Simulation summary

## B2CaLaNi6Pt2 in P6/mmm, #191
DFT-PBEsol results
formation energy: -0.55 eV atom⁻¹

## NbO6ScSr2 in P4/mbm, #127
DFT (LDA) results
remark: doubtful: it includes the strain energy of another functional's geometry
formation energy: -3.60 eV atom⁻¹

## Pd3S5Se in R3, #146
PET-OMAD-S (machine-learned potential) results
remark: doubtful: it includes the strain energy of another functional's geometry
formation energy: -0.26 eV atom⁻¹

## Al4N3P in Cm, #8
DFT-r2SCAN results
formation energy: -1.15 eV atom⁻¹

## cubic perovskite CsCdF3 in Pm-3m
MS-B86bl results
formation energy: -2.30 eV atom⁻¹

## MgAl2HfO6 in R3
SCAN+rVV10 results
remark: doubtful: it includes the strain energy of another functional's geometry
formation energy: -3.48 eV atom⁻¹

## Li3MgRu4Zn4 in Cm, #8
DFT-r2SCAN results
formation energy: 0.02 eV atom⁻¹

## HfSnS3Te in P3m1
RPA@r2SCAN results
formation energy: -1.02 eV atom⁻¹

## Ag2SeSiTe2 in Cmc2_1, #36
DFT-PBEsol results
formation energy: -0.08 eV atom⁻¹

## AlCo5Ni6 in Immm, #71
MACE-MPA-0 (machine-learned potential) results
formation energy: -0.10 eV atom⁻¹

## GeHf3O in Cmcm, #63
mBEEF results
remark: doubtful: it includes the strain energy of another functional's geometry
formation energy: -1.43 eV atom⁻¹

## PbCd6S3Se4 in R3m
SOGGA results
remark: doubtful: it includes the strain energy of another functional's geometry
formation energy: -0.47 eV atom⁻¹

## Bi3InS6 in R-3m, #166, R-3m chemical order, 17% hetero-pairs
r2SCAN+D3(BJ) results
formation energy: -0.55 eV atom⁻¹

## BaCuPb2 in Cmcm
PET-OMat-S (machine-learned potential) results
formation energy: -0.30 eV atom⁻¹

## Ni3Se in Cmcm, #63
vdW-DF2 results
remark: doubtful: it includes the strain energy of another functional's geometry
formation energy: 0.42 eV atom⁻¹

## Mo2O8Ta in P-3m1, #164
r2SCAN+rVV10 results
formation energy: -2.38 eV atom⁻¹